{"formula": "VNb2B6", "sg": "R-3m, rhombohedral", "xc": "PBEsol", "density of states within about 0.4 eV of the Fermi energy [states/eV per atom]": 0.409, "alloy formation enthalpy from the P6/mmm parent compounds VB2 and NbB2 [meV atom⁻¹]": 26.04}
{"formula": "Pd2V", "sg": "C2/m, monoclinic", "xc": "AM05", "density of states within about 0.4 eV of the Fermi energy [states/eV per atom]": 0.860}
{"formula": "Al2RhTa", "sg": "P4/mmm, tetragonal", "case": "Ta-site W, 1 in 8", "xc": "MS0", "density of states within about 0.4 eV of the Fermi energy [states/eV per atom]": 0.343}
{"formula": "Pt3B", "sg": "P2221", "case": "N substituting for B, 1 in 8", "xc": "BEEF-vdW", "density of states within about 0.4 eV of the Fermi energy [states/eV per atom]": 0.474}
{"formula": "Al3RhCa2", "sg": "R-3m, rhombohedral", "case": "neutral Al vacancy, 24-atom cell", "xc": "r2SCAN", "density of states within about 0.4 eV of the Fermi energy [states/eV per atom]": 0.498}
{"formula": "spinel VMg2O4", "case": "Mg-site In, 1 in 8", "xc": "MVS", "density of states within about 0.4 eV of the Fermi energy [states/eV per atom]": 0.361, "DOS spin polarization near E_F [%]": 100, "total magnetic moment per cell [μB]": 4.999, "largest local spin magnetic moment μ_spin [μB]": 1.254}
{"formula": "Al2TaTi5C4", "sg": "P-3m1, trigonal", "case": "neutral C vacancy (next to 6 Ti), 48-atom cell", "xc": "PBEsol", "density of states within about 0.4 eV of the Fermi energy [states/eV per atom]": 0.392}
{"formula": "In2Zn2Sc2YLa", "sg": "P-4m2, tetragonal", "xc": "r2SCAN+SOC", "density of states within about 0.4 eV of the Fermi energy [states/eV per atom]": 0.721}